Calculated properties

orthorhombic Ag2 Ge1 S2 Te1 (Cmc21, no. 36) was studied in HSE06 hybrid DFT, where its calculated bandgap energy equals 1.43 eV.

Within r²SCANh, triclinic lutetium gallium aluminum nitride LuGa24Al7N32 (P1, no. 1) is found to have a calculated bandgap energy of 3.61 eV.

Mg2SeS (R-3m) was studied in HSE06 hybrid DFT, where its calculated bandgap energy equals 2.90 eV.

Within HSE06 hybrid DFT, KGaTe2 (I-42d) is found to have a calculated bandgap energy of 2.20 eV.

Within HSE06 hybrid DFT, triclinic lanthanum tantalum tungsten oxide La36TaW5O72 (P-1, no. 2) is found to have a calculated bandgap energy of 0.00 eV.

rhombohedral zinc indium selenide Zn3In2Se6 (R3, no. 146) was studied in an optimally tuned hybrid with spin-orbit coupling, where its calculated bandgap energy equals 2.32 eV.

Within r²SCANh, Bi8Cd16TaSb7O48 (R3) is found to have a calculated bandgap energy of 3.24 eV.

Within HSE06 hybrid DFT, trigonal Mo32 S63 Te1 (P3m1, no. 156) is found to have a calculated bandgap energy of 1.43 eV.

Within r²SCANh, triclinic Ge1 O40 Pb24 Ti7 (P1, no. 1) is found to have a calculated bandgap energy of 3.61 eV.

Within DD-r²SCANH with spin-orbit coupling, Ti3GeO8 (P2/m) is found to have a calculated bandgap energy of 3.46 eV.

Within HSE06 hybrid DFT, triclinic CuC2H4SI (P-1, no. 2) is found to have a calculated bandgap energy of 3.88 eV.

triclinic Bi7 O44 Sb1 Ti16 (P1, no. 1) was studied in r²SCANh, where its calculated bandgap energy equals 3.35 eV.

Experimentally, Se0.5Te0.5 (alloy, P3121) has an optical gap of 0.75 eV (approximate, nominal composition, optical absorption). TeSe (P3121) was studied in HSE06 hybrid DFT, where its calculated bandgap energy equals 1.02 eV.

Experimentally, BaBi2O6 (P-31m) has a band gap of 1.93 eV (PbSb2O6 type). trigonal barium bismuth oxide BaBi2O6 (P-31m, no. 162) was studied in HSE06 hybrid DFT, where its calculated bandgap energy equals 2.82 eV.

monoclinic strontium gallium arsenide SrGa2As2 (P2/m, no. 10) was studied in DD-RSH-CAM with spin-orbit coupling, where its calculated bandgap energy equals 0.87 eV.

monoclinic cadmium zinc sulfide CdZn2S3 (Cc, no. 9) was studied in TASK, where its calculated bandgap energy equals 3.27 eV.